Calculated properties

orthorhombic HfIr6Al5 (space group Immm, orthorhombic) by r²SCAN → stiffness coefficient c11 390 GPa, stiffness coefficient c12 195 GPa, stiffness coefficient c13 158 GPa, stiffness coefficient c22 314 GPa, stiffness coefficient c23 192 GPa, stiffness coefficient c33 391 GPa
MgCuSn (space group F-43m) by r²SCAN → stiffness coefficient c11 124 GPa, stiffness coefficient c12 48.1 GPa, stiffness coefficient c44 40.3 GPa
triclinic Ag4InF7 (space group P-1, triclinic) by r²SCAN → stiffness coefficient c44 7.1 GPa, stiffness coefficient c55 25.6 GPa, stiffness coefficient c66 5.2 GPa, stiffness coefficient c14 -0.8 GPa, stiffness coefficient c15 27.0 GPa, stiffness coefficient c16 -1.1 GPa
monoclinic Sr8Zn2Ga (space group C2/m, monoclinic) by r²SCAN → stiffness coefficient c44 11.0 GPa, stiffness coefficient c55 6.5 GPa, stiffness coefficient c66 12.1 GPa, stiffness coefficient c15 -3.4 GPa, stiffness coefficient c25 -0.5 GPa, stiffness coefficient c35 -0.6 GPa
orthorhombic V11Co (space group Immm, orthorhombic) by r²SCAN → stiffness coefficient c11 259 GPa, stiffness coefficient c12 120 GPa, stiffness coefficient c13 192 GPa, stiffness coefficient c22 298 GPa, stiffness coefficient c23 138 GPa, stiffness coefficient c33 236 GPa
trigonal Sr2Co3 (space group P-3m1, trigonal) by r²SCAN+rVV10 → stiffness coefficient c11 107 GPa, stiffness coefficient c12 53.5 GPa, stiffness coefficient c13 5.9 GPa, stiffness coefficient c33 59.5 GPa, stiffness coefficient c44 5.0 GPa, stiffness coefficient c14 -0.1 GPa
Pd2PtCu9 (space group P4/mmm) by r²SCAN → stiffness coefficient c11 216 GPa, stiffness coefficient c12 155 GPa, stiffness coefficient c13 156 GPa, stiffness coefficient c33 215 GPa, stiffness coefficient c44 83.0 GPa, stiffness coefficient c66 83.6 GPa
C32H28N4NiO8 (space group P-1) by r²SCAN+rVV10 → stiffness coefficient c24 -11.0 GPa, stiffness coefficient c25 -2.9 GPa, stiffness coefficient c26 -2.7 GPa, stiffness coefficient c34 -2.6 GPa, stiffness coefficient c35 -2.5 GPa, stiffness coefficient c36 4.9 GPa
cubic Laves phase PrPt2 by r²SCAN → stiffness coefficient c11 241 GPa, stiffness coefficient c12 126 GPa, stiffness coefficient c44 82.8 GPa
tetragonal Ba2GaO3F (space group P4/nmm, tetragonal) by r²SCAN → stiffness coefficient c11 157 GPa, stiffness coefficient c12 99.1 GPa, stiffness coefficient c13 55.0 GPa, stiffness coefficient c33 136 GPa, stiffness coefficient c44 34.6 GPa, stiffness coefficient c66 88.9 GPa
tetragonal Ba4BiP2 (space group I-42d, tetragonal) by r²SCAN+rVV10 (remark: elastically unstable) → stiffness coefficient c11 53.2 GPa, stiffness coefficient c12 18.2 GPa, stiffness coefficient c13 19.1 GPa, stiffness coefficient c33 67.9 GPa, stiffness coefficient c44 9.5 GPa, stiffness coefficient c66 -0.5 GPa
orthorhombic Mn3Ir4Ga (space group Pmmm, orthorhombic) by r²SCAN → stiffness coefficient c44 87.8 GPa, stiffness coefficient c55 142 GPa, stiffness coefficient c66 144 GPa
monoclinic ScPtGaAl (space group C2/m, monoclinic) by r²SCAN → stiffness coefficient c11 221 GPa, stiffness coefficient c12 84.2 GPa, stiffness coefficient c13 77.0 GPa, stiffness coefficient c22 222 GPa, stiffness coefficient c23 115 GPa, stiffness coefficient c33 161 GPa
TlYSe2 (space group R-3m) by r²SCAN+rVV10 → stiffness coefficient c11 82.9 GPa, stiffness coefficient c12 23.4 GPa, stiffness coefficient c13 30.6 GPa, stiffness coefficient c33 78.4 GPa, stiffness coefficient c44 30.3 GPa, stiffness coefficient c14 12.1 GPa
triclinic Ti3Te5 (space group P-1, triclinic) by r²SCAN+rVV10 → stiffness coefficient c44 29.3 GPa, stiffness coefficient c55 35.1 GPa, stiffness coefficient c66 38.2 GPa, stiffness coefficient c14 -3.8 GPa, stiffness coefficient c15 -3.6 GPa, stiffness coefficient c16 5.8 GPa
monoclinic Na3Ca2AuO6 (space group C2/m, monoclinic) by r²SCAN → stiffness coefficient c46 -4.1 GPa